SevenNet-0 (machine-learned potential) predicts that CsRbV2N4 (space group F-43m) (remark: doubtful) has a RbVN2–CsVN2 mixing energy (I-42d endmembers as reference) of 0.189 meV per atom.